Relaxed structures from a DFT study of S on O's site in HfZrO4 (Pc); polar orthorhombic phase, Hf and Zr in alternate (001) planes, at a 3-fold site of O

They can include metastable forms, forms that only their symmetry keeps from distorting, and reference structures, such as a clean host or a free molecule. Many lattices were held, and may come from another functional. Learned potentials proposed many of the starting structures, and made any amorphous part.

A supercell with the defect (16 Hf, 63 O, 1 S and 16 Zr atoms), relaxed in r2SCAN:
96
Lattice="10.5309 0 -0.0159 -0.0154 5.0511 10.1562 5.2654 -10.1022 -0.008" pbc="T T T"
Hf 8.072 -6.226 -0.009
Hf 2.823 -1.169 0.008
O 11.924 -5.307 1.185
O 4.06 -4.887 1.213
O 6.687 -0.201 1.239
O 9.321 0.174 1.24
O 6.68 -5.248 1.254
O 9.307 -4.862 1.255
O 1.409 -0.221 1.259
O 4.044 0.179 1.257
O 5.941 -7.979 1.822
O 11.205 -7.977 1.822
O 8.559 -7.214 1.825
O 13.841 -7.215 1.785
O 5.942 -2.901 1.832
O 11.223 -2.923 1.809
O 3.337 -2.182 1.822
O 8.593 -2.164 1.803
Zr 13.032 -3.958 2.363
Zr 10.362 -6.266 2.509
Zr 5.117 -6.247 2.519
Zr 7.73 -3.865 2.521
Zr 5.126 -1.176 2.546
Zr 10.384 -1.212 2.534
Zr 2.458 1.173 2.505
Zr 7.759 1.171 2.514
O 11.722 -5.278 3.748
O 3.904 -4.894 3.731
O 6.484 -5.247 3.807
O 9.07 -4.899 3.802
O 1.27 -0.192 3.828
O 6.549 -0.177 3.798
O 9.158 0.179 3.801
O 3.944 0.317 3.791
O 12.47 -7.897 4.348
O 9.82 -7.192 4.421
O 15.072 -7.236 4.351
O 7.189 -2.878 4.373
O 9.8 -2.227 4.36
O 4.652 -2.042 4.437
O 1.914 2.159 4.377
S 12.662 -3.022 4.656
Hf 13.321 -6.17 5.028
Hf 5.425 -3.85 5.047
Hf 8.014 -6.25 5.077
Hf 10.514 -4.001 5.085
Hf 8.074 -1.169 5.067
Hf 5.507 1.225 5.061
Hf 10.688 1.18 5.066
Hf 2.919 -0.862 5.152
O 11.842 -5.33 6.312
O 6.626 -5.23 6.318
O 14.545 -4.839 6.286
O 6.696 -0.178 6.327
O 11.949 -0.137 6.348
O 9.319 0.18 6.327
O 9.21 -4.888 6.368
O 4.1 0.302 6.377
O 5.913 -2.901 6.904
O 8.54 -2.159 6.902
O 5.95 2.15 6.926
O 0.661 2.185 6.906
O 3.273 2.905 6.933
O 8.563 2.907 6.862
O 11.082 -2.971 6.999
O 3.294 -2.016 7.064
Zr 12.948 -3.826 7.51
Zr 10.354 -6.248 7.618
Zr 15.601 -6.208 7.572
Zr 7.697 -3.873 7.62
Zr 5.122 -1.175 7.632
Zr 10.353 -1.199 7.622
Zr 7.744 1.199 7.606
Zr 2.452 1.219 7.678
O 14.37 -4.828 8.842
O 6.482 -5.258 8.885
O 11.761 -5.248 8.864
O 9.118 -4.854 8.897
O 6.503 -0.187 8.896
O 11.735 -0.184 8.87
O 3.866 0.207 8.898
O 9.112 0.187 8.886
O 12.429 -2.883 9.425
O 9.793 2.868 9.418
O 7.168 -2.879 9.46
O 4.58 -2.169 9.49
O 9.799 -2.172 9.48
O 1.901 2.169 9.506
O 7.174 2.188 9.454
O 4.535 2.862 9.458
Hf 5.417 -3.898 10.139
Hf 10.698 -3.893 10.123
Hf 13.338 -1.208 10.084
Hf 5.442 1.171 10.139
Hf 10.664 1.162 10.133
Hf 8.067 3.9 10.117

A supercell with the defect (16 Hf, 63 O, 1 S and 16 Zr atoms), relaxed in HSE06:
96
Lattice="10.5309 0 -0.0159 -0.0154 5.0511 10.1562 5.2654 -10.1022 -0.008" pbc="T T T"
Hf 5.432 -8.944 -0.007
Hf 8.069 -6.23 0.001
Hf 5.456 -3.875 -0.007
Hf 10.676 -3.884 -0.015
Hf 2.824 -1.174 0.021
O 11.936 -5.297 1.188
O 4.071 -4.898 1.221
O 6.702 -0.187 1.248
O 9.335 0.16 1.248
O 6.691 -5.236 1.263
O 9.318 -4.873 1.264
O 1.423 -0.209 1.267
O 4.057 0.167 1.266
O 5.956 -7.963 1.808
O 11.217 -7.961 1.811
O 8.572 -7.23 1.812
O 13.855 -7.233 1.772
O 5.958 -2.883 1.819
O 11.238 -2.91 1.798
O 3.353 -2.199 1.809
O 8.608 -2.181 1.79
Zr 13.037 -3.964 2.365
Zr 5.114 -6.252 2.532
Zr 10.36 -6.268 2.52
Zr 7.726 -3.861 2.531
Zr 10.384 -1.218 2.544
Zr 2.456 1.176 2.516
Zr 7.759 1.172 2.524
Zr 5.127 -1.176 2.558
O 3.886 -4.911 3.731
O 11.708 -5.268 3.751
O 6.47 -5.233 3.811
O 9.06 -4.904 3.812
O 1.259 -0.18 3.832
O 6.537 -0.166 3.802
O 9.146 0.168 3.805
O 3.932 0.307 3.798
O 12.46 -7.888 4.334
O 15.064 -7.248 4.335
O 9.794 -2.235 4.345
O 7.168 -7.927 4.351
O 9.812 -7.201 4.404
O 7.183 -2.866 4.359
O 4.645 -2.055 4.42
S 12.657 -3.019 4.642
Hf 13.316 -6.175 5.037
Hf 8.013 -6.254 5.087
Hf 10.511 -3.996 5.092
Hf 5.426 -3.843 5.059
Hf 8.074 -1.172 5.077
Hf 5.505 1.231 5.07
Hf 10.688 1.186 5.076
Hf 2.921 -0.866 5.166
O 11.847 -5.32 6.321
O 6.636 -5.219 6.327
O 14.549 -4.846 6.29
O 6.711 -0.165 6.335
O 9.333 0.169 6.335
O 9.22 -4.897 6.378
O 11.966 -0.119 6.354
O 4.114 0.284 6.382
O 8.574 2.894 6.85
O 5.928 -2.884 6.892
O 8.552 -2.175 6.888
O 0.673 2.205 6.892
O 5.959 2.165 6.914
O 3.286 2.889 6.918
O 11.095 -2.952 6.985
O 3.308 -2.033 7.048
Zr 12.941 -3.825 7.514
Zr 10.352 -6.249 7.627
Zr 15.597 -6.207 7.58
Zr 7.698 -3.872 7.629
Zr 5.118 -1.178 7.643
Zr 10.348 -1.201 7.633
Zr 7.74 1.206 7.616
Zr 2.449 1.225 7.688
O 14.355 -4.841 8.844
O 6.467 -5.243 8.887
O 11.745 -5.237 8.87
O 9.104 -4.866 8.903
O 6.487 -0.174 8.901
O 11.718 -0.169 8.87
O 3.848 0.194 8.9
O 9.095 0.178 8.891
O 7.159 -2.866 9.443
O 12.42 -2.872 9.407
O 7.164 2.201 9.438
O 4.524 2.849 9.441
O 9.784 2.857 9.401
O 4.571 -2.18 9.475
O 9.789 -2.183 9.464
O 1.891 2.182 9.49
Hf 10.698 -3.887 10.134
Hf 13.338 -1.216 10.093
Hf 8.067 3.896 10.126

A supercell with the defect (16 Hf, 63 O, 1 S and 16 Zr atoms), relaxed in PBEsol:
96
Lattice="10.5309 0 -0.0159 -0.0154 5.0511 10.1562 5.2654 -10.1022 -0.008" pbc="T T T"
Hf 8.072 -6.228 -0.009
Hf 2.824 -1.168 0.007
O 11.923 -5.307 1.194
O 4.06 -4.887 1.221
O 6.687 -0.198 1.247
O 9.32 0.173 1.248
O 6.68 -5.248 1.263
O 9.308 -4.863 1.264
O 1.408 -0.221 1.267
O 4.044 0.178 1.263
O 5.946 -7.976 1.818
O 11.21 -7.972 1.816
O 8.565 -7.22 1.821
O 13.847 -7.22 1.78
O 5.947 -2.895 1.827
O 11.23 -2.919 1.811
O 3.34 -2.185 1.823
O 8.599 -2.169 1.799
Zr 13.03 -3.958 2.366
Zr 10.359 -6.265 2.511
Zr 5.114 -6.247 2.519
Zr 7.726 -3.866 2.521
Zr 5.123 -1.174 2.545
Zr 10.381 -1.21 2.531
Zr 2.455 1.17 2.504
Zr 7.755 1.171 2.513
O 3.902 -4.895 3.733
O 11.717 -5.272 3.753
O 6.48 -5.246 3.812
O 9.064 -4.9 3.806
O 1.27 -0.198 3.832
O 6.548 -0.177 3.801
O 9.156 0.18 3.804
O 3.944 0.319 3.792
O 12.469 -7.895 4.339
O 15.071 -7.235 4.344
O 9.819 -7.189 4.415
O 7.189 -2.878 4.366
O 9.806 -2.225 4.353
O 4.648 -2.041 4.428
O 1.914 2.156 4.369
S 12.677 -3.039 4.674
Hf 13.321 -6.167 5.028
Hf 5.425 -3.849 5.047
Hf 8.014 -6.251 5.077
Hf 10.512 -3.999 5.086
Hf 8.076 -1.169 5.066
Hf 5.508 1.225 5.06
Hf 10.688 1.18 5.065
Hf 2.919 -0.862 5.153
O 11.841 -5.331 6.32
O 6.626 -5.228 6.327
O 14.548 -4.842 6.295
O 6.696 -0.178 6.334
O 9.319 0.179 6.335
O 9.21 -4.89 6.376
O 11.948 -0.137 6.357
O 4.101 0.301 6.384
O 5.918 -2.895 6.898
O 8.546 -2.164 6.896
O 0.666 2.19 6.899
O 5.953 2.153 6.923
O 3.277 2.9 6.929
O 8.566 2.902 6.858
O 11.085 -2.965 6.991
O 3.299 -2.021 7.059
Zr 12.944 -3.828 7.504
Zr 10.351 -6.247 7.617
Zr 15.597 -6.209 7.574
Zr 7.692 -3.873 7.618
Zr 5.118 -1.173 7.63
Zr 10.352 -1.197 7.623
Zr 7.741 1.198 7.606
Zr 2.449 1.218 7.678
O 14.366 -4.828 8.845
O 6.479 -5.258 8.888
O 11.758 -5.248 8.867
O 9.115 -4.853 8.9
O 6.5 -0.188 8.9
O 11.732 -0.182 8.875
O 3.863 0.208 8.901
O 9.109 0.188 8.89
O 12.427 -2.882 9.413
O 7.174 2.187 9.447
O 9.793 2.869 9.412
O 7.167 -2.881 9.453
O 4.579 -2.168 9.481
O 9.798 -2.171 9.472
O 1.9 2.168 9.5
O 4.534 2.863 9.453
Hf 5.416 -3.897 10.138
Hf 10.699 -3.892 10.121
Hf 13.339 -1.209 10.084
Hf 5.443 1.171 10.139
Hf 10.664 1.162 10.135
Hf 8.067 3.901 10.116

A supercell with the defect (16 Hf, 63 O, 1 S and 16 Zr atoms), relaxed in RPBE:
96
Lattice="10.5309 0 -0.0159 -0.0154 5.0511 10.1562 5.2654 -10.1022 -0.008" pbc="T T T"
Hf 2.821 -1.168 -0.003
O 6.665 -5.262 1.249
O 11.91 -5.318 1.185
O 4.045 -4.873 1.209
O 9.292 -4.85 1.249
O 6.669 -0.215 1.235
O 4.028 0.193 1.25
O 9.304 0.186 1.236
O 1.391 -0.235 1.253
O 5.928 -7.994 1.844
O 11.193 -7.988 1.839
O 8.547 -7.202 1.845
O 13.83 -7.203 1.804
O 11.212 -2.935 1.836
O 8.58 -2.154 1.826
O 5.927 -2.913 1.853
O 3.319 -2.165 1.852
Zr 13.026 -3.955 2.365
Zr 10.359 -6.261 2.498
Zr 5.112 -6.246 2.504
Zr 7.722 -3.871 2.508
Zr 5.118 -1.171 2.534
Zr 10.379 -1.209 2.522
Zr 2.454 1.167 2.491
Zr 7.754 1.167 2.5
O 11.734 -5.283 3.738
O 3.918 -4.878 3.722
O 6.493 -5.265 3.797
O 9.077 -4.887 3.786
O 1.281 -0.217 3.814
O 6.558 -0.191 3.786
O 9.166 0.193 3.789
O 3.954 0.331 3.775
O 12.491 -7.915 4.36
O 9.838 -7.17 4.435
O 15.091 -7.215 4.365
O 7.207 -2.9 4.387
O 9.829 -2.202 4.379
O 1.936 2.129 4.395
O 4.662 -2.023 4.451
S 12.693 -3.052 4.688
Hf 13.323 -6.167 5.02
Hf 5.423 -3.851 5.036
Hf 8.014 -6.25 5.065
Hf 10.517 -3.997 5.076
Hf 8.074 -1.169 5.056
Hf 2.913 -0.862 5.133
Hf 5.508 1.224 5.051
Hf 10.685 1.177 5.053
O 11.831 -5.345 6.307
O 6.615 -5.241 6.314
O 14.543 -4.837 6.288
O 6.678 -0.191 6.321
O 11.927 -0.16 6.343
O 9.301 0.193 6.322
O 9.198 -4.876 6.361
O 4.079 0.318 6.37
O 5.901 -2.911 6.923
O 8.529 -2.146 6.922
O 5.937 2.136 6.948
O 11.181 2.168 6.907
O 8.553 2.915 6.883
O 11.072 -2.982 7.016
O 3.26 2.917 6.956
O 3.28 -2.007 7.085
Zr 12.948 -3.83 7.497
Zr 10.349 -6.246 7.608
Zr 15.602 -6.21 7.566
Zr 7.694 -3.875 7.609
Zr 5.117 -1.168 7.618
Zr 10.352 -1.196 7.608
Zr 7.742 1.194 7.594
Zr 2.446 1.211 7.661
O 14.381 -4.813 8.831
O 6.494 -5.274 8.875
O 11.773 -5.263 8.85
O 9.127 -4.84 8.884
O 6.515 -0.204 8.883
O 11.747 -0.2 8.862
O 3.878 0.225 8.886
O 9.125 0.201 8.874
O 12.451 -2.906 9.441
O 9.816 2.89 9.438
O 7.189 -2.904 9.478
O 9.819 -2.152 9.493
O 4.601 -2.146 9.504
O 1.922 2.145 9.52
O 7.197 2.164 9.47
O 4.557 2.887 9.48
Hf 5.415 -3.9 10.128
Hf 10.7 -3.894 10.11
Hf 8.058 -1.176 10.135
Hf 13.338 -1.205 10.074
Hf 5.443 1.169 10.128
Hf 10.666 1.16 10.125
Hf 8.066 3.901 10.106
